Calculated properties

compound; space group; functional; cell volume per atom [Å³/atom]
orthorhombic BaPbZr2O6; #25; r²SCAN+rVV10; 14.6